First-principles data

[transition-state theory on HSE06-D3(BJ)//r2SCAN+rVV10] α-cristobalite SiO2(101) with a surface OCH3 density of 4.9 nm⁻², reaction aniline → NHPh* + H* (by N-H scission, opening one of the surface's Si-O bonds), 1.63 nm² supercell, gas pressure 10 Pa (remark: r2SCAN+rVV10 missed its lab check on sticking probabilities; the product can fall back, so it assumes a further step that takes 1 s; with estimated vibrations): log10 of the net rate per site in s⁻¹, ignoring competing reactions (150 °C) = -25.4, log10 of the net rate per site in s⁻¹, ignoring competing reactions (250 °C) = -23.5, log10 of the net rate per site in s⁻¹, ignoring competing reactions (350 °C) = -22.2, log10 of the net rate per site in s⁻¹, ignoring competing reactions (450 °C) = -21.2
[transition-state theory on r2SCAN+rVV10] bare W(110), reaction Si2Cl6 → Si(SiCl3)Cl2* + Cl* at a full inhibitor layer of aniline (bound by aniline → C6H6N* + ½ H2; 2.0 per nm²), 1.48 nm² cell, gas at 10 Pa (remark: not checked against measurements; from a constrained structure, not a true saddle; other bonds change too; the product can fall back, so it assumes a further step that takes 1 s; with estimated vibrations): log10 of the net rate per site in s⁻¹, ignoring competing reactions (250 °C) = 0.0, log10 of the net rate per site in s⁻¹, ignoring competing reactions (400 °C) = -0.1, log10 of the net rate per site in s⁻¹, ignoring competing reactions (550 °C) = -0.3
[transition-state theory on r2SCAN+rVV10] amorphous Si3N4, surface groups: 4.3 NH2/nm² + 4.3 NH/nm², reaction N-H* + SiH(NMe2)3 → N-SiH(NMe2)2* + HNMe2 (SiH(NMe2)3 = tris(dimethylamino)silane), 1.16 nm² supercell, gas pressure 10 Pa (remark: this method missed its lab check on sticking probabilities; its edge-sharing tetrahedra may be unusually reactive; one patch of a glass that a learned potential made; the adsorbed and transition states count from slightly different forms of the surface; the slab has a lower form): log10 of the net rate per site in s⁻¹, ignoring competing reactions (150 °C) = -8.4, log10 of the net rate per site in s⁻¹, ignoring competing reactions (250 °C) = -7.3, log10 of the net rate per site in s⁻¹, ignoring competing reactions (350 °C) = -6.5, log10 of the net rate per site in s⁻¹, ignoring competing reactions (450 °C) = -6.0
[transition-state theory on r2SCAN+rVV10] a-Al2O3 with a surface OH coverage of 7.2 per nm², reaction C4H4N* + H* → pyrrole at a full inhibitor layer of pyrrole (bound by pyrrole + OH* → C4H4N* + H2O; 2.7 per nm²), slab cell with a surface area of 1.11 nm² (remark: this method missed its lab check on layers' densities and losses; one patch of a glass that a learned potential made; the slab has a lower form): log10 of the net rate per site in s⁻¹, ignoring competing reactions (150 °C) = 7.0, log10 of the net rate per site in s⁻¹, ignoring competing reactions (250 °C) = 8.2, log10 of the net rate per site in s⁻¹, ignoring competing reactions (350 °C) = 9.0, log10 of the net rate per site in s⁻¹, ignoring competing reactions (450 °C) = 9.5
[transition-state theory on r2SCAN+rVV10] bare Ru(0001) slab, reaction Hf(NMe2)4 → Hf(NMe2)3* + NMe2* (Hf(NMe2)4 = tetrakis(dimethylamido)hafnium) at a full inhibitor layer of thiophene (bound by thiophene → C4H4S*; 2.5 per nm²), 1.57 nm² supercell, gas pressure 10 Pa (remark: not checked against measurements; from a constrained structure, not a true saddle; with estimated vibrations): log10 of the net rate per site in s⁻¹, ignoring competing reactions (150 °C) = -25.3, log10 of the net rate per site in s⁻¹, ignoring competing reactions (250 °C) = -21.7, log10 of the net rate per site in s⁻¹, ignoring competing reactions (350 °C) = -19.3
[transition-state theory on rev-vdW-DF2//r2SCAN+rVV10] bare Cu(111) slab, reaction Hf(NMe2)4 → C8H23HfN4* + H* (by C-H scission; Hf(NMe2)4 = tetrakis(dimethylamido)hafnium) at a full inhibitor layer of methanethiol (bound by MeSH → CH3S* + ½ H2; 6.1 per nm²), less one molecule per cell,, 1.48 nm² supercell, gas pressure 10 Pa (remark: not checked against measurements; a product has no bond to the surface, and might desorb; assumes that the H is carried off; the inhibitors move aside, over an unknown barrier; with estimated vibrations): log10 of the net rate per site in s⁻¹, ignoring competing reactions (150 °C) = -9.6, log10 of the net rate per site in s⁻¹, ignoring competing reactions (250 °C) = -8.8, log10 of the net rate per site in s⁻¹, ignoring competing reactions (350 °C) = -8.2